Computed values

According to vdW-DF2, RuF₂I₂ (Cmmm, No. 65) has a net magnetic moment μ of 0.00 μB/atom.
According to DFT (r2SCAN), monoclinic FeNbO4 (P2/c) (+2% biaxial strain in the (001) plane) has a net magnetic moment μ of 0.83 μB/atom.
At the DFT (r2SCAN) level, TaCoRh₆ (P4/mmm, No. 123) shows a net magnetic moment μ of 0.42 μB/atom.
At the LDA+U level, K₂CuC₂O₆ (Fdd2, No. 43) shows a net magnetic moment μ of 0.09 μB/atom.
According to hybrid DFT (HSE06), CoCu6 (C2/m) has a net magnetic moment μ of 0.28 μB/atom.
According to DFT-PBEsol, CrAsS₂ (C2/m, No. 12) (on the lattice of CrSbS2) (remark: doubtful: it relaxed to a cell whose proportions differ from the given one's by over 8%) has a net magnetic moment μ of 0.00 μB/atom.
At the BEEF-vdW level, OsCl₄ (osmium(IV) chloride) (Cmmm, No. 65) (+1% biaxial strain in the (001) plane) shows a net magnetic moment μ of 0.00 μB/atom.
At the DFT (r2SCAN) level, C₆H₁₈Cr₂N₁₂ (R3̄, No. 148) shows a net magnetic moment μ of 0.16 μB/atom.
At the DFT-PBEsol level, Sc₂MnNi₃ (Cmmm, No. 65) (-0.8% uniaxial strain along [001]) shows a net magnetic moment μ of 0.66 μB/atom.
At the DFT (LDA) level, NiOBr (Pmmn, No. 59) (on the lattice of TiOBr) shows a net magnetic moment μ of 0.00 μB/atom.
According to mBEEF, La₂Fe₄RhB₄ (Fmmm, No. 69) has a net magnetic moment μ of 0.32 μB/atom.
According to AM05, VCrB₄ (Pmma, No. 51) (on the lattice of VWB4) has a net magnetic moment μ of 0.25 μB/atom.